Calculated properties

compound	space group	case	functional	remark	result
IrRu4	R-3m	(10-11) face, 6.9 Å slab	DFT-LDA	doubtful: it includes the strain energy of another functional's geometry	surface formation energy 3.71 J/m^2
BeZnS2	Cm	(11-20) surface, 7.2 Å film	HSEsol	-	IP 6.99 eV
Al3As3InSb	P3m1	-	DFT (PBEsol)	-	theoretical band gap 0.34 eV
cinnabar-type CdTe	P3121	Rh substituting for Cd, 1 in 12	OFR2	doubtful	total magnetization of the cell 0.332 μB; maximum site-projected spin moment 0.156 μB
K2SnBr4	C2/m	(100) surface, 18.6 Å film	N12	-	IP 4.91 eV
AlAs4In4P	I-4m2	-	DFT (PBEsol)	-	isotropic shear modulus μ (Hill approximation) 29.83 GPa; polycrystalline Young's modulus (Hill) 76.93 GPa; C11 107.7 GPa; C12 27.82 GPa; C13 47.73 GPa
Al5Ni2RuTi2	P4/mmm	-	SOGGA	doubtful: it includes the strain energy of another functional's geometry	E_form -0.56 eV per atom
K2PdF4	P4/mmm	neutral F vacancy, 28-atom cell	DD-PBE0	doubtful	theoretical largest energy gap near the Fermi level 6.017 eV
AlNbO4	P2	F_O (site 4 of 6), 1 out of 24	DSH	doubtful	theoretical largest energy gap near the Fermi level 4.217 eV
Al6AsNSb4	C2	-	rMGGAC	-	theoretical largest energy gap near the Fermi level 0.465 eV; theoretical ε(lowest unoccupied) − ε(highest occupied) 0.465 eV
MoTi	Pmmn	(010) face, 6.7 Å slab	BLYP	-	DOS within ~0.2 eV of E_F 1.325 states/eV per atom
ordered Zr0.5Ti0.5Si2	P-1	(010) face, 10.0 Å slab	HSE06 hybrid DFT	-	electron work function 3.84 eV
CrN3TiZr	I4mm	neutral Cr_Zr, 30-atom supercell	r2SCAN meta-GGA	-	average outward relaxation of the first-neighbor shell around the defect -0.063 Å; maximum host-atom displacement Δr_max 0.094 Å
AsScTe	Pnma	(010) face, 5.8 Å slab	MS1	-	electron work function 4.56 eV
Ti4VC2N3	R3m	As substituting for N (site 3 of 3), 1 in 12	DFT-LDA	doubtful: it includes the strain energy of another functional's geometry	energy of substitution 4.92 eV
ramsdellite-type O2Ti	-	Ir_Ti, 1 out of 8	DFT (PBEsol)	-	energy of substitution 7.74 eV
Br6Mg2Ni	C2/m	isolated sheet, thickness of 2 layers	r²SCAN+rVV10	-	theoretical band gap 2.06 eV
C4Nb2Ti3	C2/m	N_C (next to 1 Nb and 5 Ti), 1 out of 12	DFT (PBEsol)	-	energy of substitution -2.05 eV
Ca2MgO3	Immm	(001) face, 14.6 Å slab	rMS-RPBEl	doubtful: it includes the strain energy of another functional's geometry	surface formation energy 1.32 J/m^2
SrIr4Ga2Ge4	I-42m	-	HSE06 hybrid DFT	doubtful: it includes the strain energy of another functional's geometry	E_form -0.64 eV per atom
Ag4C4N4STe3	Pm	-	DFT (PBEsol)	-	effective mass of electrons 0.54 m_e
AsCaZn	C2/m	(010) face, 10.5 Å slab	HSE06 hybrid DFT	-	IP 3.62 eV
ordered AgBr0.75I0.25	I-42m	neutral Br_I, 32-atom cell, μ_i = μ_i(pure element)	DFT (PBEsol)	-	formation energy -0.04 eV
Pt	I4/mmm	-	r2SCAN meta-GGA	-	unit-cell parameter a 2.782 Å; c-axis lattice parameter 3.953 Å
As2Ga6InP5	R3m	neutral V_P (site 5 of 5), 42-atom cell, μ_i = μ_i(pure element)	MACE-MPA-0+D3(BJ) (machine-learned potential)	-	formation energy 2.87 eV
BaFeN3	C2/m	-	r2SCAN meta-GGA	-	unit-cell parameter a 11.43 Å; cell length b 4.585 Å; c-axis lattice parameter 7.287 Å; volumetric mass density 4.117 g cm⁻³; mean nearest-neighbour distance 1.725 Å; lattice parameter β (conventional cell) 96.29 deg
Ag2Al2S2SeTe	P1	-	rMS-RPBEl	-	E_form -0.56 eV per atom
Au6CuPd	I4/mmm	-	MS1	-	DOS within ~0.4 eV of E_F 0.355 states/eV per atom
AgBaSn	P4/nmm	(100) face, 7.3 Å slab	r²SCAN+SOC	doubtful	DOS within ~0.2 eV of E_F 0.796 states/eV per atom
CuMgS2	P3m1	(11-20) face, 7.6 Å slab	r2SCAN meta-GGA	-	surface formation energy 0.51 J/m^2
MoRh3Zn2	P4/mmm	(101) face, 8.2 Å slab	DFT (PBEsol)	-	DOS within ~0.2 eV of E_F 0.780 states/eV per atom
romarchite (OSn)	-	-	r²SCAN+rVV10+SOC	-	DOS within ~0.4 eV of E_F 0.042 states/eV per atom